Relaxed structures from a DFT study of CH3 adsorbed on Ir(211) precovered with 8.2 CH3 per nm²

They can include metastable forms and reference structures, such as a clean host or a free molecule. Learned potentials proposed many of the starting structures, and made any amorphous part.

A slab (C10H30Ir72), relaxed in rev-vdW-DF2 with the first 36 atoms held:
112
Lattice="10.5678 0 0 -2.1136 10.3543 0 0 0 25" pbc="T T F"
Ir 9.511 0.863 6
Ir 7.397 2.589 6
Ir 5.284 4.314 6
Ir 3.17 6.04 6
Ir 1.057 7.766 6
Ir -1.057 9.492 6
Ir 3.523 0 6.788
Ir 1.409 1.726 6.788
Ir -0.705 3.451 6.788
Ir 7.75 5.177 6.788
Ir 5.636 6.903 6.788
Ir 3.523 8.629 6.788
Ir 5.988 0.863 7.575
Ir 3.875 2.589 7.575
Ir 1.761 4.314 7.575
Ir -0.352 6.04 7.575
Ir 8.102 7.766 7.575
Ir 5.988 9.492 7.575
Ir 0 0 8.363
Ir 8.454 1.726 8.363
Ir 6.341 3.451 8.363
Ir 4.227 5.177 8.363
Ir 2.114 6.903 8.363
Ir 0 8.629 8.363
Ir 2.466 0.863 9.151
Ir 0.352 2.589 9.151
Ir 8.806 4.314 9.151
Ir 6.693 6.04 9.151
Ir 4.579 7.766 9.151
Ir 2.466 9.492 9.151
Ir 7.045 0 9.938
Ir 4.932 1.726 9.938
Ir 2.818 3.451 9.938
Ir 0.705 5.177 9.938
Ir -1.409 6.903 9.938
Ir 7.045 8.629 9.938
Ir 9.498 0.859 10.709
Ir 7.391 2.58 10.721
Ir 5.276 4.306 10.72
Ir 3.169 6.027 10.709
Ir 1.05 7.751 10.697
Ir -1.07 9.482 10.698
Ir 1.377 1.719 11.476
Ir 9.842 3.432 11.516
Ir 7.736 5.161 11.524
Ir 5.622 6.878 11.517
Ir 3.522 8.596 11.476
Ir 1.4 10.343 11.451
Ir 6.004 0.882 12.274
Ir 3.89 2.608 12.274
Ir 1.766 4.315 12.28
Ir -0.357 6.034 12.274
Ir 8.097 7.76 12.274
Ir 5.988 9.496 12.279
Ir 8.454 1.706 13.092
Ir 6.334 3.445 13.092
Ir 4.208 5.172 13.093
Ir 2.093 6.888 13.09
Ir 0.004 8.633 13.068
Ir 8.444 10.331 13.09
Ir 2.463 0.833 13.729
Ir 2.437 9.483 13.729
Ir 0.394 2.553 13.88
Ir 8.817 4.307 13.893
Ir 6.685 6.051 13.894
Ir 4.535 7.799 13.879
Ir -1.375 6.944 14.542
Ir 7.011 0.015 14.559
Ir 4.821 1.589 14.602
Ir 2.841 3.421 14.56
Ir 0.682 5.145 14.591
Ir 7.019 8.603 14.59
C 0.428 1.684 15.826
C 3.671 7.656 15.822
H 10.075 1.1 15.933
H 7.423 3.335 15.927
C 8.448 3.709 15.881
H 5.926 4.544 15.934
C 6.198 5.6 15.895
H 3.337 6.62 15.946
H 1.274 0.991 15.986
H 2.788 8.305 15.962
H 0.592 7.941 16.103
C -0.5 8.022 16.114
H -0.79 9.078 16.094
H 9.131 2.923 16.194
H 5.365 6.202 16.252
C 7.349 0.646 16.514
C 3.39 3.87 16.518
H 8.559 4.568 16.549
H 7.068 5.781 16.533
C 4.314 0.96 16.551
H 0.486 2.474 16.584
H 4.415 7.926 16.582
H 8.418 0.676 16.744
H 3.237 1.055 16.743
H 6.916 1.627 16.728
H 4.432 3.626 16.74
H 3.22 4.927 16.747
C 0.657 5.253 16.674
C 7.124 8.593 16.674
H 2.494 10.273 16.734
H -0.337 5.532 17.04
H 1.381 6.012 17.008
H -0.896 7.548 17.028
H 7.581 7.666 17.038
H 7.734 9.444 17.013
H 0.926 4.284 17.108
H 6.12 8.675 17.107
H 2.739 3.246 17.153
H 4.742 10.249 17.152
H 4.857 1.609 17.253

A slab (C10H30Ir72), relaxed in rev-vdW-DF2 with the first 36 atoms held:
112
Lattice="10.5678 0 0 -2.1136 10.3543 0 0 0 25" pbc="T T F"
Ir 9.511 0.863 6
Ir 7.397 2.589 6
Ir 5.284 4.314 6
Ir 3.17 6.04 6
Ir 1.057 7.766 6
Ir -1.057 9.492 6
Ir 3.523 0 6.788
Ir 1.409 1.726 6.788
Ir -0.705 3.451 6.788
Ir 7.75 5.177 6.788
Ir 5.636 6.903 6.788
Ir 3.523 8.629 6.788
Ir 5.988 0.863 7.575
Ir 3.875 2.589 7.575
Ir 1.761 4.314 7.575
Ir -0.352 6.04 7.575
Ir 8.102 7.766 7.575
Ir 5.988 9.492 7.575
Ir 0 0 8.363
Ir 8.454 1.726 8.363
Ir 6.341 3.451 8.363
Ir 4.227 5.177 8.363
Ir 2.114 6.903 8.363
Ir 0 8.629 8.363
Ir 2.466 0.863 9.151
Ir 0.352 2.589 9.151
Ir 8.806 4.314 9.151
Ir 6.693 6.04 9.151
Ir 4.579 7.766 9.151
Ir 2.466 9.492 9.151
Ir 7.045 0 9.938
Ir 4.932 1.726 9.938
Ir 2.818 3.451 9.938
Ir 0.705 5.177 9.938
Ir -1.409 6.903 9.938
Ir 7.045 8.629 9.938
Ir 9.498 0.849 10.712
Ir 7.387 2.581 10.71
Ir 5.279 4.303 10.71
Ir 3.159 6.025 10.712
Ir 1.047 7.766 10.713
Ir -1.054 9.482 10.713
Ir 1.406 1.7 11.486
Ir 9.838 3.441 11.475
Ir 7.732 5.156 11.511
Ir 5.63 6.877 11.475
Ir 3.498 8.62 11.486
Ir 1.393 10.335 11.517
Ir 5.982 0.866 12.284
Ir 3.879 2.583 12.284
Ir 1.774 4.325 12.266
Ir -0.351 6.049 12.276
Ir 8.11 7.769 12.277
Ir 5.997 9.506 12.266
Ir 8.451 1.721 13.086
Ir 6.322 3.429 13.089
Ir 4.224 5.173 13.087
Ir 2.112 6.894 13.097
Ir -0.006 8.621 13.092
Ir 8.445 10.351 13.097
Ir 0.352 2.603 13.751
Ir 4.593 7.769 13.752
Ir 2.421 0.88 13.898
Ir 8.813 4.298 13.861
Ir 6.676 6.043 13.861
Ir 2.492 9.451 13.898
Ir 2.804 3.459 14.549
Ir 4.942 10.342 14.549
Ir 4.889 1.675 14.603
Ir 0.661 5.111 14.589
Ir 9.154 6.897 14.551
Ir 6.989 8.572 14.59
C 8.465 3.681 15.839
C 6.15 5.576 15.841
H 0.699 0.273 15.892
C 1.711 0.7 15.895
H 7.471 3.233 15.859
H 5.912 4.511 15.861
H 2.237 7.645 15.894
C 2.456 8.722 15.895
H 9.216 2.946 16.153
H 5.28 6.163 16.157
H 2.394 0.044 16.447
C 7.707 0.679 16.398
H 8.799 0.769 16.428
H 1.672 1.677 16.4
C 3.355 4.242 16.394
H 3.224 5.331 16.419
C -0.78 7.674 16.367
H 3.422 8.876 16.4
H 1.679 9.262 16.448
H 8.493 4.54 16.514
H 6.988 5.776 16.513
H 0.302 7.585 16.481
H -1.083 8.716 16.482
H 7.262 1.64 16.644
H 4.386 4 16.637
C 4.807 1.578 16.689
C 0.533 4.966 16.673
C 6.873 8.417 16.674
H 5.165 0.606 17.044
H 3.783 1.733 17.043
H 0.696 3.927 16.989
H -0.446 5.283 17.034
H 7.379 7.521 17.034
H 5.822 8.367 16.989
H 5.449 2.366 17.115
H 2.692 3.768 17.132
H 1.3 5.613 17.123
H -1.276 7.067 17.142
H 7.351 9.298 17.125
H 5.258 10.287 17.134

A slab (C10H30Ir72), relaxed in rev-vdW-DF2 with the first 36 atoms held:
112
Lattice="10.5678 0 0 -2.1136 10.3543 0 0 0 25" pbc="T T F"
Ir 9.511 0.863 6
Ir 7.397 2.589 6
Ir 5.284 4.314 6
Ir 3.17 6.04 6
Ir 1.057 7.766 6
Ir -1.057 9.492 6
Ir 3.523 0 6.788
Ir 1.409 1.726 6.788
Ir -0.705 3.451 6.788
Ir 7.75 5.177 6.788
Ir 5.636 6.903 6.788
Ir 3.523 8.629 6.788
Ir 5.988 0.863 7.575
Ir 3.875 2.589 7.575
Ir 1.761 4.314 7.575
Ir -0.352 6.04 7.575
Ir 8.102 7.766 7.575
Ir 5.988 9.492 7.575
Ir 0 0 8.363
Ir 8.454 1.726 8.363
Ir 6.341 3.451 8.363
Ir 4.227 5.177 8.363
Ir 2.114 6.903 8.363
Ir 0 8.629 8.363
Ir 2.466 0.863 9.151
Ir 0.352 2.589 9.151
Ir 8.806 4.314 9.151
Ir 6.693 6.04 9.151
Ir 4.579 7.766 9.151
Ir 2.466 9.492 9.151
Ir 7.045 0 9.938
Ir 4.932 1.726 9.938
Ir 2.818 3.451 9.938
Ir 0.705 5.177 9.938
Ir -1.409 6.903 9.938
Ir 7.045 8.629 9.938
Ir 9.501 0.86 10.707
Ir 7.389 2.576 10.719
Ir 5.275 4.304 10.72
Ir 3.169 6.029 10.705
Ir 1.045 7.756 10.716
Ir -1.061 9.481 10.713
Ir 1.38 1.717 11.472
Ir 9.84 3.434 11.517
Ir 7.734 5.156 11.515
Ir 5.624 6.878 11.514
Ir 3.519 8.598 11.473
Ir 1.39 10.33 11.466
Ir 6.007 0.879 12.27
Ir 3.889 2.61 12.272
Ir 1.766 4.32 12.272
Ir -0.35 6.024 12.265
Ir 8.088 7.767 12.262
Ir 5.994 9.499 12.274
Ir 8.454 1.703 13.092
Ir 6.336 3.438 13.09
Ir 4.202 5.174 13.083
Ir 2.103 6.895 13.094
Ir 8.448 10.342 13.091
Ir 0.025 8.659 13.261
Ir 2.468 0.894 13.738
Ir 2.496 9.501 13.738
Ir 0.386 2.568 13.884
Ir 8.804 4.292 13.898
Ir 6.668 6.023 13.889
Ir 4.555 7.8 13.886
Ir 9.104 6.844 14.502
Ir 7.039 0.019 14.566
Ir 4.85 1.625 14.588
Ir 2.831 3.443 14.561
Ir 0.67 5.148 14.575
Ir 7.02 8.576 14.575
C -0.072 8.507 15.38
C 6.066 5.469 15.838
H 0.922 8.278 15.788
H -0.489 9.424 15.811
C 0.394 1.769 15.856
C 8.498 3.792 15.931
H 6.152 4.384 15.931
C 3.809 7.663 15.878
H 1.189 1.022 16.017
H 9.995 1.279 16.003
H 7.641 3.114 15.971
H 5.03 5.747 16.002
H 3.262 6.717 15.954
H -0.713 7.7 15.96
H 3.112 8.478 16.134
H 9.371 3.301 16.352
C 3.276 3.897 16.544
H 8.29 4.698 16.507
C 7.387 0.534 16.553
C 4.352 1.034 16.55
H 0.542 2.571 16.59
C 0.599 5.487 16.64
H 6.705 5.967 16.577
H 4.645 7.69 16.587
C 7.389 8.594 16.633
H 3.274 1.115 16.741
H 4.667 0.004 16.761
H 8.457 0.585 16.777
H 6.927 1.489 16.826
H 4.318 3.676 16.79
H 3.075 4.949 16.773
H 1.331 6.261 16.925
H 7.976 9.486 16.905
H -0.4 5.801 16.976
H 7.929 7.698 16.975
H 4.881 1.708 17.241
H 2.616 3.26 17.158
H 0.85 4.553 17.161
H 6.424 8.628 17.158
H 4.814 10.087 17.157

A slab (C10H30Ir72), relaxed in rev-vdW-DF2 with the first 36 atoms held:
112
Lattice="10.5678 0 0 -2.1136 10.3543 0 0 0 25" pbc="T T F"
Ir 9.511 0.863 6
Ir 7.397 2.589 6
Ir 5.284 4.314 6
Ir 3.17 6.04 6
Ir 1.057 7.766 6
Ir -1.057 9.492 6
Ir 3.523 0 6.788
Ir 1.409 1.726 6.788
Ir -0.705 3.451 6.788
Ir 7.75 5.177 6.788
Ir 5.636 6.903 6.788
Ir 3.523 8.629 6.788
Ir 5.988 0.863 7.575
Ir 3.875 2.589 7.575
Ir 1.761 4.314 7.575
Ir -0.352 6.04 7.575
Ir 8.102 7.766 7.575
Ir 5.988 9.492 7.575
Ir 0 0 8.363
Ir 8.454 1.726 8.363
Ir 6.341 3.451 8.363
Ir 4.227 5.177 8.363
Ir 2.114 6.903 8.363
Ir 0 8.629 8.363
Ir 2.466 0.863 9.151
Ir 0.352 2.589 9.151
Ir 8.806 4.314 9.151
Ir 6.693 6.04 9.151
Ir 4.579 7.766 9.151
Ir 2.466 9.492 9.151
Ir 7.045 0 9.938
Ir 4.932 1.726 9.938
Ir 2.818 3.451 9.938
Ir 0.705 5.177 9.938
Ir -1.409 6.903 9.938
Ir 7.045 8.629 9.938
Ir 9.502 0.853 10.709
Ir 7.384 2.579 10.712
Ir 5.278 4.31 10.716
Ir 3.165 6.023 10.713
Ir 1.047 7.761 10.708
Ir -1.063 9.482 10.704
Ir 1.401 1.703 11.481
Ir 9.839 3.441 11.475
Ir 7.727 5.163 11.518
Ir 5.62 6.879 11.515
Ir 3.517 8.604 11.484
Ir 1.394 10.345 11.481
Ir 6.001 0.876 12.275
Ir 3.882 2.589 12.285
Ir 1.782 4.322 12.269
Ir -0.35 6.043 12.27
Ir 8.103 7.762 12.279
Ir 5.992 9.486 12.275
Ir 8.459 1.713 13.084
Ir 6.326 3.437 13.087
Ir 4.215 5.168 13.089
Ir 2.095 6.902 13.09
Ir -0.009 8.632 13.086
Ir 8.435 10.346 13.098
Ir 0.355 2.598 13.75
Ir 2.442 9.502 13.752
Ir 2.419 0.861 13.886
Ir 8.819 4.296 13.865
Ir 6.682 6.038 13.885
Ir 4.534 7.8 13.881
Ir -1.378 6.887 14.542
Ir 7.061 0.006 14.553
Ir 4.885 1.623 14.601
Ir 2.823 3.429 14.56
Ir 0.681 5.097 14.587
Ir 7.031 8.577 14.594
C 8.523 3.607 15.831
C 3.663 7.7 15.825
H 0.731 0.191 15.876
C 1.739 0.623 15.881
H 7.539 3.136 15.852
H 6.038 4.441 15.895
C 6.229 5.515 15.873
H 3.175 6.722 15.918
H 2.884 8.467 16.003
H 9.289 2.875 16.115
H 5.348 6.053 16.224
H 0.611 7.668 16.209
C -0.485 7.678 16.25
C 7.723 0.598 16.433
H 1.7 1.587 16.409
H -0.842 8.695 16.399
H 0.328 10.311 16.394
H 8.815 0.67 16.481
C 3.441 3.98 16.47
H 8.547 4.448 16.53
H 7.079 5.747 16.521
H 3.293 5.051 16.64
H 4.439 7.828 16.59
C 4.779 1.255 16.663
H 7.293 1.556 16.719
H 4.484 3.736 16.667
C 0.621 4.892 16.669
C 7.164 8.429 16.675
H 5.042 0.219 16.917
H 3.767 1.462 17.022
H 0.806 3.855 16.975
H -0.363 5.185 17.041
H 7.676 7.521 17.004
H 1.38 5.55 17.117
H -0.824 7.048 17.087
H 6.15 8.419 17.095
H 7.706 9.3 17.072
H 5.253 10.179 17.13
H 5.478 1.93 17.179
H 2.803 3.412 17.165
